According to BEEF-vdW on rescaled rev-vdW-DF2 geometries, a layer of atomic H on the ferromagnetic Co(0001) surface (10.5 H atoms per nm²) (remark: the same calculation in rev-vdW-DF2 missed its lab check on pure metals) has a mean adsorption energy per H atom (H taken from gaseous ½ H2, negative if exothermic) of -0.31 eV.